Calculated properties

compound  case  theory  remark  result
Sb–Te–Se glass (30 at.% Sb, 38 at.% Te and 32 at.% Se)  -  r2SCAN+rVV10  a learned potential made the glass  mass density 5.530 g/cm^3; Young's modulus 19.596 GPa; mean coordination number ⟨r⟩ 2.476; average bond length 2.747 Å; formation energy -0.065 eV atom⁻¹
strontium-titanium-oxygen glass (20 at.% Sr, 20 at.% Ti and 60 at.% O)  substitutional Ge on the Ti site (Ge_{Ti})  DFT-HSE06  this method missed its lab check; a learned potential made the glass  σ[ε_vert(-2→-1) − E_VBM] over sites 0.19 eV